Computed values

We ran r2SCAN+D4, at 0 K, by one route on TaO₂(OH) (space group Ima2) and found that its spontaneous polarization is 26.6 μC/cm².

We ran GGA-PBEsol on V₂IrB₂ (space group P4/mbm) and found that its calculated energy band gap is 0.00 eV.

We ran r2SCAN meta-GGA on lithium aluminate (space group P4/nmm) and found that its electronic part of the relative permittivity (ε_el) is 2.65, its frequency of the lowest Γ-point optical mode is 190 cm^-1, its highest zone-centre phonon wavenumber with the longitudinal-optical (LO) correction is 978 cm^-1 and its total width of the hyperbolic bands is 475 cm^-1.

When CaTiO3 (space group R3c) is calculated with HSE06 hybrid DFT, the calculated direct band gap is 4.49 eV. Measurements on CaTiO3 (orthorhombic perovskite, Pnma) find a smallest direct gap of 3.5 eV (Gamma-Gamma, approximate).

We ran isotropic Eliashberg theory in PBEsol on Li₂In (space group Cmcm) and found that its superconducting transition temperature from isotropic Eliashberg theory is 0.2 K.

We ran HSE06 hybrid DFT on LiBa₂CuH₆ (space group Fm3̄m) and found that its formation energy from the elements is -0.47 eV/atom.

When (HF)₄(NF₃) (space group P1) is calculated with optB86b-vdW, the crystal density is 1.78 g/cm^3 and the formation energy with respect to competing phases is 26 meV/atom.

We ran Boltzmann equation in PET-MAD (on a structure that the potential relaxed and DFT didn't) on SrTa₂S₄ (space group Pmm2) (temperature: 300) and found that its mean free path above which phonons carry half of the heat at 300 K (Boltzmann transport, machine-learned potential) is 71.5 nm.